Computed values

monoclinic MnSn2Te4 (No. 12), ↑↑↓ spin order by HSE06 hybrid DFT => computed bandgap energy 0.00 eV
hexagonal Ti3Hf3GeSi2 (No. 189) by DFT-LDA => computed bandgap energy 0.00 eV
Bi8O8Te3S (P4/mmm) by HSE06 hybrid DFT (remark: doubtful) => computed bandgap energy 0.28 eV
trigonal Zr3TiC2Pb2 (No. 156) by HISS+SOC => computed bandgap energy 0.00 eV
triclinic H2AlCl5 (No. 1) by HSE06+D3 => computed bandgap energy 6.86 eV
triclinic C16H4I4As4 (No. 2), at p = 1.5 GPa by r2SCAN+D3(BJ) => computed bandgap energy 0.00 eV
orthorhombic NiPtPdMn (No. 47), in the unit cell of MnCoPtNi by AM05 => computed bandgap energy 0.00 eV
tetragonal CoAg2I4 (No. 111), magnetic ordering: 120° spiral by HSE06 hybrid DFT => computed bandgap energy 2.76 eV
tetragonal Al3Cu2Ir2 (No. 107) by HSE06 hybrid DFT => computed bandgap energy 0.00 eV
Ni2Al3 (P63/mmc), at 6 GPa by PBEsol+DMFT => computed bandgap energy 0.00 eV
trigonal Zn4Sn4Se7Te (No. 156), in the unit cell of Hg4Zn4Se7Te by MS-PBEl => computed bandgap energy 0.00 eV
trigonal SnZr2S2Se4 (No. 156) by r2SCAN+D3(BJ) => computed bandgap energy 0.60 eV
trigonal Pb2BaTe3 (No. 164), under biaxial strain of -1% in the (0001) plane by DFT-LDA => computed bandgap energy 1.20 eV
orthorhombic In2AlPdRh2Zr3 (No. 38) by DFT-LDA => computed bandgap energy 0.00 eV
monoclinic HgPb2Sn2S5 (No. 8) by HSE06 hybrid DFT => computed bandgap energy 0.57 eV
monoclinic Ti2Zr3Se10 (No. 12) by HSE06+D3(BJ) => computed bandgap energy 0.57 eV
trigonal Ag2Mg2Sr3Sb4 (No. 164) by GGA-PBEsol (remark: doubtful: the gap is so narrow that the bands may be crossed or inverted) => computed bandgap energy 0.12 eV
cubic IrAl3Mo12 (No. 202), in the unit cell of Mo12Co3Ir by GGA-PBEsol => computed bandgap energy 0.00 eV
monoclinic Fe2TeSeS2 (No. 6), under biaxial strain of +2% in the (100) plane by HSE06 hybrid DFT => computed bandgap energy 0.49 eV
anti-K2NiF4-type Ca4As2O, under biaxial strain of +0.75% in the (100) plane by DD-r2SCANH => computed bandgap energy 2.24 eV
tetragonal PtFeHfSi2 (No. 119) by HSE06 hybrid DFT => computed bandgap energy 0.00 eV
HfSn3O8 (P2), at 12 GPa by GGA-PBEsol => computed bandgap energy 2.76 eV
rhombohedral Zn2Hg2S3Te (No. 160), under biaxial strain of +0.5% in the (11-20) plane by WC => computed bandgap energy 0.00 eV
triclinic Sn2Ag4Ba2SeS5Te2 (No. 1) by M06-SX => computed bandgap energy 1.49 eV